At the r²SCAN level, triclinic CuSn$_{12}$Si$_{16}$As$_{3}$ (space group P1) shows a density of 4.44 g/cc, an energy above the lowest-energy combination of other phases of 153 meV per atom and a cohesive energy (E$_{coh}$) of 3.82 eV atom⁻¹. At the HSE06 level, triclinic AuVP$_{2}$Se$_{6}$ (space group P1) shows a computed E$_{g}$ (direct) of 1.62 eV. According to the study of a defect (r2SCAN, against HSE06's band edges), O$_\text{i}$ in beta′-Mg$_{9}$Si$_{5}$ has a defect formation energy at mid-gap under the most favorable growth conditions of 1.51 eV and an interstitial E$_{f}$ at E$_{F}$ = E$_{g}$/2 (elemental chemical potential) of -4.13 eV. According to PBEsol, hexagonal BaAg$_{5}$ (space group P6/mmm) has a magnetic moment per atom of 0.00 μ_B/atom. At the HSEsol level, monoclinic HgCd$_{16}$Zn$_{7}$Se$_{16}$S$_{8}$ (space group Pm) shows an average volume per atom of 25.0 Å³/atom. At the r2SCAN+rVV10 level, orthorhombic Mg$_{2}$CdSeS$_{2}$ (space group Cmc2$_{1}$) shows a density of 3.45 g/cc, an energy above the lowest-energy combination of other phases of 59 meV per atom and a cohesive energy (E$_{coh}$) of 3.62 eV atom⁻¹. At the r2SCAN+rVV10 level, CsBiMgSe3 (space group Cmcm) shows a density of 5.22 g/cc, an energy above the lowest-energy combination of other phases of 21 meV per atom and a cohesive energy (E$_{coh}$) of 3.29 eV atom⁻¹. At the r2SCAN, against HSE06's band edges level, Sr$_\text{Ga}$ in monoclinic ordered Ga$_{0.125}$Al$_{0.875}$N (space group Cm) shows an acceptor ionization energy of 1.72 eV, a deepest defect level measured from the nearest band edge of 1.72 eV, a defect luminescence band maximum of 2.77 eV and a classical capture barrier of 2.63 eV. At the the study of adsorption in HSE06+D4 (starting from r2SCAN+rVV10's structures) level, a (20$\bar{1}$)-oriented surface of monoclinic GeSi$_{2}$Se$_{6}$ (space group C2/c) shows a HSE06-D4 adsorption energy of CO of -0.31 eV. At the the study of a defect in HSE06 (with r2SCAN's lattice and size correction) level, Ga$_\text{Ca}$ in burnt lime shows an E$_{C}$ − E$_{D}$ (HSE06) of 1.48 eV, a HSE06 acceptor ionisation energy of the defect, measured from the top of the valence band of 3.83 eV and a distance of the deepest charge transition level from the closer band edge, calculated with HSE06 of 1.48 eV. According to r²SCAN, Mn5Pd10In4Sb (space group R-3m) has an average volume per atom of 16.3 Å³/atom. At the r2SCAN+rVV10 level, rhombohedral Ta$_{6}$Nb (space group R$\bar{3}$) shows an average volume per atom of 17.9 Å³/atom.